An O atom (bonded to 4 Zn; 2.40 Å from the defect) at interstitial H (charge -1; as H on metal; nearest metals Zn at 1.9 Å, In at 1.9 Å, Zn at 2.1 Å, Zn at 2.2 Å and In at 3.4 Å) in amorphous In-Ga-Zn oxide (In:Ga:Zn = 2:1:3) was studied in HSE06 on r²SCAN geometries (remark: such values missed their lab check; a learned potential made the glass; usually not the lowest form at this charge; includes a lasting rearrangement of the glass), where its ¹⁷O quadrupole coupling C_Q (eQV_zz/h) equals 2.03 MHz. the HF + SiH(OH)(GeH3)2 reaction yielding SiHF(GeH3)2 + H2O in water (undissociated molecules at 1 mol/L in pure water, no explicit solvent) was studied in PBE0-D3(BJ)/SMD//B3LYP-D4 (remark: checked against only a few measurements; the continuum hydrates HF too weakly), where its reaction free energy at 25 °C equals -29.9 kJ mol⁻¹. Within r²SCAN on r²SCAN+rVV10 geometries, an N atom (bonded to 2 C and Hf; one of 3 alike) of intact adsorbed Hf(NEtMe)4 on amorphous Al2O3 with 7.2 OH groups/nm² (coverage 0.45 per nm²) (remark: one small patch, and a learned potential made the glass; the surface is metastable, as it has a lower form; at best metastable, as a reacted form is lower) is found to have a ground-state partial charge on N from Bader analysis of -1.28 e, a Bader charge on N in the core-hole state, including the charge of the hole of -1.20 e, an adsorbate Bader electron gain in the core-hole state (overstates charge transfer) of 0.09 and a range (max − min) of N 1s shifts over like atoms in the initial-state approximation of 0.33 eV. the bond scission of adsorbed Ni(C2H4)Cl that gives NiCl* and C2H4* on the Al-terminated (10-11) surface of Ni2Al3 was studied in harmonic transition-state theory on optB88-vdW//rev-vdW-DF2 (remark: the same calculation in rev-vdW-DF2 missed its lab check on barriers; a bond is so stretched that an adsorbate may be little more than its pieces; the barrier may be too low, as DFT didn't follow the whole path), where its log10 of the forward rate coefficient in s⁻¹ at 200 °C equals 5.5, its log10 of the forward rate coefficient in s⁻¹ at 300 °C equals 6.8 and its log10 of the forward rate coefficient in s⁻¹ at 400 °C equals 7.7. gas-phase ligand exchange between Ta(CH3)3Cl2 and SiCl(CH3)3 to form Ta(CH3)2Cl3 and Si(CH3)4 was studied in r²SCAN-D4//ωB97X-D3(BJ) (remark: not checked against measurements), where its enthalpy of the singlet transition state relative to the separated reactants at 298 K equals 166.7 kJ mol⁻¹. Within r2SCAN meta-GGA, Si on Ga's site with added H near the interface of Al2O3 on GaN(0001) (6.1 Å into the GaN from interface 1, the Ga face, (0001), of GaN against Al2O3) (remark: one site in one model; the passivant doesn't stay bonded at the defect; not checked against measurements) is found to have a H passivation (binding) energy vs. interstitial H at 5.1 Å depth in GaN, EF − E_VBM = 0 in GaN, positive if bound of -0.32 eV and an energy to release H into an interstitial site 5.1 Å into GaN, Fermi level mid-gap in GaN of -0.32 eV. interstitial oxygen near the interface between amorphous HfO2 and the underlying amorphous Al2O3 (1.8 Å into the amorphous HfO2 from interface 1, bonded to 2 Al + 1 O at charge +2, bonded to 4 Al at charge -2) was studied in r2SCAN meta-GGA (remark: one site in one model; the glass itself may hold the carrier; the defect moves or rebonds away from this site; not converged with the cell's size; its depth differs with its charge; the same calculation in HSE06 missed its lab check), where its 0/-2 trap level above the valence band edge of amorphous HfO2 equals 0.92 eV. A Zn atom (neighbours O at 1.84, 1.88 and 1.89 Å; nearest metal Zn at 2.94 Å; 2.34 Å from the defect) at an O vacancy (charge +2; the missing O was bonded to 1 In and 3 Zn; nearest metals Zn at 2.2 Å, In at 2.3 Å, Zn at 2.3 Å, Zn at 2.9 Å and Zn at 3.7 Å) in amorphous indium gallium zinc oxide with an atomic ratio of In:Ga:Zn = 5:1:6 was studied in LAK on r²SCAN geometries (remark: such values missed their lab check; a learned potential made the glass; includes a lasting rearrangement of the glass), where its electric quadrupole interaction constant C_Q(⁶⁷Zn) equals 57.8 MHz and its EFG asymmetry parameter η equals 0.06. Within HISS, an O vacancy with 2 N in place of 2 O beside it near the interface of orthorhombic Hf0.5Zr0.5O2(100) on amorphous Al2O3 (0.0 Å into the amorphous Al2O3 from interface 1) (remark: one site in one model; shallow levels aren't counted; involves a charge at which two N have bonded as N2 or its anion; the defect moves or rebonds away from this site; a nearby site is lower; a lower state of another sort isn't counted; includes a wider rearrangement of the stack; its depth differs with its charge) is found to have an equilibrium defect charge state for EF at the orthorhombic Hf0.5Zr0.5O2 VBM of 6 e and a stable charge state with the Fermi level at the CBM of orthorhombic Hf0.5Zr0.5O2 of -2 e. Within HSE06 on r²SCAN geometries, an O atom (bonded to 3 Ga; 3.70 Å from the defect) (the higher in coupling of 2 such) at an O vacancy holding one H (charge -1; as H on metal; the missing O was bonded to 4 Ga; nearest metals Ga at 1.4 Å, Ga at 1.8 Å, Ga at 2.3 Å, Ga at 2.5 Å and Ga at 3.3 Å) in amorphous In-Ga oxide (In:Ga = 1:5) (remark: such values missed their lab check; a learned potential made the glass; it may ionize in a larger cell; metals trap two of the electrons, and in HSE06 such forms are almost never as stable as charge +1) is found to have a ¹⁷O quadrupole coupling C_Q (eQV_zz/h) of 6.06 MHz. a Ga dangling bond (backed by two As and one O) with added SH near the interface of Al2O3 on Ga-terminated GaAs(001) (0.7 Å into the GaAs from interface 1, the upper cation-terminated (001) face of GaAs against Al2O3) was studied in r2SCAN meta-GGA (remark: one site in one model; the site was built around H, so may be tight; a lower structure may be missing; the passivant also bonds to other atoms; not checked against measurements), where its passivation reaction energy (negative if exothermic) exchanging atoms with orthorhombic S8 and H2 molecules (Fermi level at mid-gap of GaAs) equals -0.98 eV and its passivation reaction energy (negative if exothermic) from H2S, releasing 1/2 H2, Fermi level at mid-gap of GaAs equals -0.70 eV. Within PBEsol on HSE06 geometries, a sulfur-for-silicon substitution in zinc blende SiGe [F-43m] (an ordered alloy, charge +1, spin 1/2, about Td symmetry, nucleus: Si with 4 Ge at 2.39 to 2.41 Å, 2.39 Å from the atom with the most spin, mean of 12 alike) (remark: the isotropic part lacks core polarization) is found to have an isotropic part of the ²⁹Si hyperfine tensor of 2.51 MHz and an A_dip(²⁹Si) (A∥ = A_iso + 2A_dip) of 0.13 MHz. Within rev-vdW-DF2, an ordered monolayer of the alcohol C4H10O (R-OH → RO* + ½ H2, R = butyl) on bare Cu(100) (3.94 molecules per nm², 1 per cell) (remark: this kind of calculation missed its lab check; such tilts were far too large) is found to have a chain tilt angle from the surface normal of 57 degrees. Within DD-PBE0 on HSE06 geometries, a hafnium-for-aluminum substitution paired with a hafnium-for-aluminum substitution in wurtzite aluminium nitride [P63mc] (charge -1, spin 1/2, about Cs symmetry, nucleus: Al with 4 N at 1.80 to 1.90 Å, 3.2 Å from the atom with the most spin, mean of 2 alike) is found to have a ²⁷Al nuclear quadrupole coupling constant (NQCC) of 4.13 MHz and a net unpaired spin inside the atomic Voronoi polyhedron of 0.004 electrons. A nitrogen-for-oxygen substitution paired with a scandium-for-zirconium substitution in monoclinic zirconium(IV) oxide (charge -1, spin 1/2, on the O site with 4 Zr at a mean 2.21 Å, about C1 symmetry, nucleus: Zr with 6 O at 2.09 to 2.25 Å and 1 N at 2.21 Å, 2.21 Å from the atom with the most spin) was studied in r²SCAN on HSE06 geometries (remark: this charge is never the stable one; the sign means little, as η is near 1), where its CQ(⁹¹Zr) equals -24.7 MHz. An O atom (bonded to 1 In and 3 Zn; 3.49 Å from the defect) at an O vacancy holding one H (charge +1; as H on metal; the missing O was bonded to 2 In and 2 Zn; nearest metals Zn at 2.0 Å, In at 2.2 Å, Zn at 2.3 Å, In at 2.4 Å and In at 2.8 Å) in amorphous In-Zn oxide (In:Zn = 1:5) was studied in HSE06 on r²SCAN geometries (remark: such values missed their lab check; a learned potential made the glass), where its ¹⁷O quadrupole coupling C_Q (eQV_zz/h) equals 3.29 MHz.